DFT results

bare TiN(100) surface, reaction [C2H5S]* + MoCl5 → Cl* + [C2H5S]MoCl4* at a full inhibitor layer of diethyl disulfide (bound by Et2S2 → 2 C2H5S*; 2.8 per nm²), A = 1.78 nm², P = 10 Pa by transition-state theory on r²SCAN+rVV10 (remark: not checked against measurements; from a constrained structure, not a true saddle; its electronic state is in doubt; the adsorbed precursor is ionized, so this holds only at about one per cell; the top may be a constrained point on the way into the layer; with estimated vibrations) → log₁₀ of the Arrhenius prefactor for the surface reaction starting from the adsorbed state, in s⁻¹, at 400 °C 11.2, log10 of the first-order rate constant for reaction of the adsorbed species, in s⁻¹, at 400 °C 7.5
a-Al2O3 slab with 7.2 surface OH per nm², reaction MoCl5 → MoCl4* + Cl* at a full inhibitor layer of 1,2-ethanedithiol (bound by ethanedithiol + OH* → C2H5S2* + H2O; 2.7 per nm²), A = 1.11 nm², P = 10 Pa by transition-state theory on r²SCAN+rVV10 (remark: not checked against measurements; from a constrained structure, not a true saddle; one patch of a glass that a learned potential made; the slab has a lower form; with estimated vibrations) → log₁₀ of the Arrhenius prefactor for the surface reaction starting from the adsorbed state, in s⁻¹, at 400 °C 12.0, log10 of the first-order rate constant for reaction of the adsorbed species, in s⁻¹, at 400 °C 2.4
a-HfO2 (6.7 OH nm⁻²) bearing Mo(cht)(CO)2* from Mo(cht)(CO)3 → Mo(cht)(CO)2* + CO, reaction Mo(cht)(CO)2* + H2 → Mo(cht)(CO)(H2)* + CO (with further changes of bonds), A = 1.19 nm², P = 10 Pa by transition-state theory on r²SCAN+rVV10 (remark: not checked against measurements; a higher saddle may lie on the way; a lower path may exist; one patch of a glass that a learned potential made; the precursor's own reaction is doubtful; the reference surface relaxed to a lower form; the surface rearranged as it relaxed; with estimated vibrations) → log₁₀ of the Arrhenius prefactor for the surface reaction starting from the adsorbed state, in s⁻¹, at 250 °C 11.4, log10 of the first-order rate constant for reaction of the adsorbed species, in s⁻¹, at 250 °C -14.3
bare (110) face of tungsten, reaction HfCl4 → HfCl3* + Cl* at a full inhibitor layer of benzoic acid (bound by PhCOOH → C7H5O2* + ½ H2; 2.0 per nm²), less one molecule per cell,, A = 1.48 nm², P = 10 Pa by transition-state theory on r²SCAN+rVV10 (remark: not checked against measurements; with estimated vibrations) → log₁₀ of the Arrhenius prefactor for the surface reaction starting from the adsorbed state, in s⁻¹, at 250 °C 13.1, log10 of the first-order rate constant for reaction of the adsorbed species, in s⁻¹, at 250 °C 8.5
Si(100)-(2×1) surface with one NH2 and one H per dimer and all NH2 groups aligned on one side of the row, reaction Si-H* + MoOCl4 → Si-Cl* + MoHOCl3, A = 1.18 nm², P = 10 Pa by transition-state theory on r²SCAN+rVV10 (remark: this method missed its lab check on sticking probabilities; an electron probably moves on adsorption; with estimated vibrations) → log₁₀ of the Arrhenius prefactor for the surface reaction starting from the adsorbed state, in s⁻¹, at 250 °C 13.2, log10 of the first-order rate constant for reaction of the adsorbed species, in s⁻¹, at 250 °C 4.3
amorphous Si3N4 with 4.3 NH2 and 4.3 NH per nm², reaction Mo(C6H6)2 → Mo(C6H6)* + C6H6 at a full inhibitor layer of acetylacetone (enol) (bound by Hacac + NH2* → C5H7O2* + NH3; 3.4 per nm²), less one molecule per cell,, 1.16 nm² cell, gas at 10 Pa by transition-state theory on r²SCAN+rVV10 (remark: not checked against measurements; an unconfirmed saddle; an upper limit; its edge-sharing tetrahedra may be unusually reactive; one patch of a glass that a learned potential made; the slab has a lower form; with estimated vibrations) → log₁₀ of the Arrhenius prefactor for the surface reaction starting from the adsorbed state, in s⁻¹, at 250 °C 12.2, log10 of the first-order rate constant for reaction of the adsorbed species, in s⁻¹, at 250 °C -11.2
distorted bare cubic TaN(100) surface, reaction [C6H6N]* + HfCl4 → Cl* + [C6H6N]HfCl3* at a full inhibitor layer of aniline (bound by aniline → C6H6N* + ½ H2; 3.9 per nm²), A = 1.54 nm², P = 10 Pa by transition-state theory on r²SCAN+rVV10 (remark: not checked against measurements; from a constrained structure, not a true saddle; its electronic state is in doubt; the constraint may raise the top; the ideal slab's distortion is peculiar to this cell; the top lies beyond the product, and no barrier on the way was located; with estimated vibrations) → log₁₀ of the Arrhenius prefactor for the surface reaction starting from the adsorbed state, in s⁻¹, at 250 °C 13.1
bare (111) face of copper, reaction Si(NCO)4 → Si(NCO)3* + NCO* at a full inhibitor layer of butanethiol (bound by BuSH → C4H9S* + ½ H2; 6.1 per nm²), A = 1.48 nm², P = 10 Pa by transition-state theory on r²SCAN+rVV10 (remark: not checked against measurements; from a constrained structure, not a true saddle; includes a rearrangement of the surface; the inhibitors move aside, over an unknown barrier; with estimated vibrations) → log₁₀ of the Arrhenius prefactor for the surface reaction starting from the adsorbed state, in s⁻¹, at 250 °C 11.8, log10 of the first-order rate constant for reaction of the adsorbed species, in s⁻¹, at 250 °C -43.6
bare (110) face of molybdenum, reaction MoO2Cl2 → MoO2Cl* + Cl* at a full inhibitor layer of pinacolborane (bound by HBpin → BC6H12O2* + ½ H2; 2.6 per nm²), A = 1.54 nm², P = 10 Pa by transition-state theory on r²SCAN+rVV10 (remark: not checked against measurements; from a constrained structure, not a true saddle; the adsorbed precursor is ionized, so this holds only at about one per cell; the top may be a constrained point on the way into the layer; with estimated vibrations) → log₁₀ of the Arrhenius prefactor for the surface reaction starting from the adsorbed state, in s⁻¹, at 400 °C 12.2, log10 of the first-order rate constant for reaction of the adsorbed species, in s⁻¹, at 400 °C 3.3
unpassivated (010)-oriented NiSi (Pnma axes, with b the smallest lattice constant), reaction MoO2Cl2 → MoO2Cl* + Cl* at a full inhibitor layer of butanethiol (bound by BuSH → C4H9S* + H*; 4.4 per nm²), less one molecule per cell,, A = 1.13 nm², P = 10 Pa by transition-state theory on r²SCAN+rVV10 (remark: not checked against measurements; from a constrained structure, not a true saddle; the reference layer relaxed to a lower form; the slab has a lower form; the top may be a constrained point on the way into the layer; with estimated vibrations) → log₁₀ of the Arrhenius prefactor for the surface reaction starting from the adsorbed state, in s⁻¹, at 400 °C 12.2, log10 of the first-order rate constant for reaction of the adsorbed species, in s⁻¹, at 400 °C 10.5
amorphous WO3 with an OH density of 4.1 nm⁻², as a model of native W oxide, reaction O-H* + HfCl4 → O-HfCl3* + HCl at a full inhibitor layer of butylphosphonic acid (bound by BuPO3H2 + OH* → PC4H10O3* + H2O; 1.4 per nm²), less one molecule per cell,, A = 1.46 nm², P = 10 Pa by transition-state theory on r²SCAN+rVV10 (remark: not checked against measurements; one patch of a glass that a learned potential made; with estimated vibrations) → log₁₀ of the Arrhenius prefactor for the surface reaction starting from the adsorbed state, in s⁻¹, at 250 °C 13.1, log10 of the first-order rate constant for reaction of the adsorbed species, in s⁻¹, at 250 °C 7.9
bare WC(0001), ending in W, reaction Ru(tmm)(CO)3 → Ru(tmm)(CO)2* + CO* (Ru(tmm)(CO)3 = tricarbonyl(trimethylenemethane)ruthenium), 0.88 nm² cell, gas at 10 Pa by transition-state theory on r²SCAN+rVV10 (remark: this method missed its lab check on sticking probabilities; a lower path may exist; the adsorbed molecule has a nearly broken bond) → log₁₀ of the Arrhenius prefactor for the surface reaction starting from the adsorbed state, in s⁻¹, at 250 °C 13.3, log10 of the first-order rate constant for reaction of the adsorbed species, in s⁻¹, at 250 °C 9.4
bare (0001) face of ruthenium, reaction TiI4 → TiI3* + I* at a full inhibitor layer of butanethiol (bound by BuSH → C4H9S* + ½ H2; 5.7 per nm²), A = 1.57 nm², P = 10 Pa by transition-state theory on r²SCAN+rVV10 (remark: not checked against measurements; from a constrained structure, not a true saddle; its electronic state is in doubt; the inhibitors move aside, over an unknown barrier; the top may be a constrained point on the way into the layer; with estimated vibrations) → log₁₀ of the Arrhenius prefactor for the surface reaction starting from the adsorbed state, in s⁻¹, at 400 °C 12.8, log10 of the first-order rate constant for reaction of the adsorbed species, in s⁻¹, at 400 °C -15.3
a-SiO2 slab with 4.1 surface OH per nm², reaction O-H* + Ta(NtBu)(NMe2)3 → O-Ta(NHtBu)(NMe2)3* (Ta(NtBu)(NMe2)3 = (tert-butylimido)tris(dimethylamido)tantalum) at a full inhibitor layer of (dimethylamino)trimethylsilane (bound by SiMe3(NMe2) + H* → SiC3H9* + C2H7N; 2.8 per nm²), less one molecule per cell,, A = 1.45 nm², P = 10 Pa by transition-state theory on r²SCAN+rVV10 (remark: not checked against measurements; one patch of a glass that a learned potential made; the slab has a lower form; with estimated vibrations) → log₁₀ of the Arrhenius prefactor for the surface reaction starting from the adsorbed state, in s⁻¹, at 250 °C 12.2
a-Ta2O5 slab with 4.7 surface OH per nm², reaction O-H* + MoCl5 → O-MoCl4* + HCl, A = 1.27 nm², P = 10 Pa by transition-state theory on r²SCAN+rVV10 (remark: this method missed its lab check on sticking probabilities; a higher saddle may lie on the way; includes a surface proton's move; one patch of a glass that a learned potential made; other bonds change too; the slab has a lower form; with estimated vibrations) → log₁₀ of the Arrhenius prefactor for the surface reaction starting from the adsorbed state, in s⁻¹, at 250 °C 13.6
amorphous TiO2 with 4.1 OH per nm², carrying the product of O-H* + MoO2Br2 → O-MoO2Br* + HBr, reaction MoO2Br* + H2 → MoHOBr(OH)*, 1.46 nm² cell, gas at 10 Pa by transition-state theory on r²SCAN+rVV10 (remark: not checked against measurements; one patch of a glass that a learned potential made; the precursor's own reaction is doubtful; with estimated vibrations) → log₁₀ of the Arrhenius prefactor for the surface reaction starting from the adsorbed state, in s⁻¹, at 250 °C 9.5, log10 of the first-order rate constant for reaction of the adsorbed species, in s⁻¹, at 250 °C -4.6